PET-OMat-S (machine-learned potential) run on RhCo₃ (space group Pm3̄m, cubic) finished: formation enthalpy = 0.05 eV atom⁻¹
r2SCAN run on PdCo₃SiGe₃ (space group Cm, monoclinic) finished: a-axis length = 11.66 Å, unit-cell edge length b = 3.584 Å, lattice constant c = 5.441 Å
r2SCAN+rVV10 run on Y₂RhGa₃ (space group P6₃/mmc, hexagonal) finished: mean atomic volume = 18.5 A^3/atom
r2SCAN run on Co₂NiSi₃(112̄0) surface (space group P3̄m1, trigonal), film thickness 7.8 Å finished: work function φ = 4.89 eV
r2SCAN run on In3GaAsSb3 (space group R3m), Cd substituting for In (next to 3 As and 1 Sb), 1 in 12 finished: computed energy separation between the highest filled and lowest empty states = 0.000 eV
HSE06+D3(BJ) run on 4Hb-tantalum disulphide, substitutional Ca impurity at the Ta site (site 1 of 2), 1 of 12 replaced finished: substitution energy E_sub = 0.52 eV
BEEF-vdW run on Rb₂NaMgF₆ (space group I4/mmm, tetragonal), substitutional Cs impurity at the Rb site, 1 of 6 replaced finished: D(E) averaged from about 0.4 eV below to about 0.4 eV above E_F = 1.484 states/eV per atom
PBEsol run on K2PdNiH6 (space group P-3m1), Fe substituting for Ni, 1 in 6 finished: D(E) averaged from about 0.4 eV below to about 0.4 eV above E_F = 0.154 states/eV per atom, near-E_F spin polarization = -24.93 %, net spin magnetic moment per cell = 1.744 μ_B, largest on-site spin moment = 1.113 μ_B
r2SCAN+SOC run on Mg3Pd4Al2 (space group P-3m1), neutral Mg-on-Al antisite, 36-atom cell, from the pure elements (remark: doubtful: it includes the strain energy of another functional's geometry) finished: defect formation enthalpy ΔH_f = 0.42 eV
PET-OMAD-S (machine-learned potential) run on RuRh₃(100) surface (space group I4/mmm, tetragonal), film thickness 7.5 Å finished: specific surface energy = 2.75 J/m²
HSE06 run on Ag₃Cu₇(110) surface (space group P4mm, tetragonal), film thickness 7.7 Å finished: computed band gap = 0.00 eV
WC run on Mg₂Rh₃In (space group P4/mmm, tetragonal), substitutional Al impurity at the In site, 1 of 4 replaced finished: D(E) averaged from about 0.4 eV below to about 0.4 eV above E_F = 0.491 states/eV per atom
PBEsol run on cubic barium silicide, neutral K interstitial, cell size N_atoms = 24 finished: computed energy separation between the highest filled and lowest empty states = 0.000 eV
r2SCAN run on BiSb3S6 (space group P21/m), Ge substituting for Sb (site 1 of 3), 1 in 12 finished: computed maximum gap around the Fermi energy = 1.077 eV, computed energy separation between the highest filled and lowest empty states = 0.000 eV
TM run on ZrCd₃(111) surface (space group Pm3̄m, cubic), film thickness 15.0 Å finished: work function φ = 3.92 eV
SevenNet-0 (machine-learned potential) run on Sc₂NiAl (space group P4/mmm, tetragonal) finished: formation enthalpy = -0.52 eV atom⁻¹